Calculated properties

Calculations on IrPdSe4 (No. 10) with r2SCAN+rVV10 yield an iridium electric field gradient (Vzz) of 11.0 ×10²¹ V/m², an asymmetry parameter η of the Ir EFG tensor of 0.17, a magnitude of CQ(Ir) of 216 MHz and a highest nuclear quadrupole resonance frequency of iridium of 109 MHz.
Calculations on IrScY (No. 12) with r²SCAN yield an iridium electric field gradient (Vzz) of 9.52 ×10²¹ V/m², an asymmetry parameter η of the Ir EFG tensor of 0.56, a magnitude of CQ(Ir) of 188 MHz and a highest nuclear quadrupole resonance frequency of iridium of 98.8 MHz.